HSE gives C2 La1 Li1 N4 in #11 a calculated band-gap energy of 4.41 eV.
HSE predicts that Ce1 F7 Na3 in #8 has a calculated band-gap energy of 5.12 eV.
GW (G₀W₀@r²SCAN) gives Br1 Ga1 Se1 in #58 (start: r²SCAN) a calculated band-gap energy of 3.91 eV.
HSE predicts that Br2 Cs1 Ge1 I1 in #123 has a calculated band-gap energy of 0.68 eV.